Calculated properties

compound, symmetry, system, functional, remark, energy of formation [eV]
GaIn5P3As3, "Pm, #6", "neutral Ga-on-P antisite (site 2 of 3), 24-atom cell, from the pure elements", PET-OMAD-S (machine-learned potential), -, 1.94
Sr2Ag2PBi, "P3m1, #156", "neutral Sr vacancy defect (site 2 of 2), 24-atom cell, from the pure elements", DFT-HSE06, doubtful: it includes the strain energy of another functional's geometry, 3.14
ordered TaWS1.5Se2.5, "Pm, #6", "neutral Ta vacancy defect (site 1 of 2), 24-atom cell, from the pure elements", MACE-MPA-0 (machine-learned potential), doubtful: it includes the strain energy of another functional's geometry, 4.22
dhcp aluminum, -, "neutral lattice vacancy (site 2 of 2), 36-atom cell, from the pure elements", WC, doubtful: it includes the strain energy of another functional's geometry, 0.71
ordered Cd0.5Hg0.375Zn0.125S, "Pm, #6", "neutral S vacancy defect (site 7 of 8), 32-atom cell, from the pure elements", BEEF-vdW, doubtful: it includes the strain energy of another functional's geometry, 2.06
Y6GeP2Se3, "P-1, #2", "neutral Se vacancy defect (site 1 of 2), 36-atom cell, from the pure elements", DFT-HSE06, doubtful: it includes the strain energy of another functional's geometry, 4.56
ordered Sn0.5Ge0.25Si0.25, "P63mc, #186", "neutral Ge-on-Si antisite, 32-atom cell, from the pure elements", DFT-PBEsol, -, -0.25
MgLa12In3, P4/mmm, "neutral La vacancy (site 4 of 5), 32-atom cell, from the pure elements", DFT-r2SCAN, -, 1.29
InPd4La2Ge3, "P-4m2, #115", "neutral interstitial O atom, 30-atom cell, from the pure elements", DFT-PBEsol, -, -2.52
MgCd2Zn4S7, Cm, "neutral S vacancy (site 1 of 7), 28-atom cell, from the pure elements", WC, doubtful: it includes the strain energy of another functional's geometry, 4.73
niobium disilicide, "P3112, #151", "neutral Nb-on-Si antisite, 27-atom cell, Si-rich", DFT-r2SCAN, -, 3.68
Al4Ni2MoNb, "P-4m2, #115", "neutral Ni-on-Al antisite (next to 4 Al, 4 Nb and 4 Ni), 32-atom cell, from the pure elements", r²SCAN+rVV10, -, 0.35